DFT results

Formula; Case; Method; Remark; +2/0 CTL relative to the Si0.75Ge0.25 VBM [eV]; +1/0 CTL relative to the Si0.75Ge0.25 VBM [eV]
O vacancy with added H and F near the interface of SiO2 on Si0.75Ge0.25(001) strained to Si; Si0.75Ge0.25 side of interface 1, d = 0.3 Å; TASK; "one site in one model; one charge is only metastable; the same calculation in HSE06 missed its lab check"; -1.05; -2.43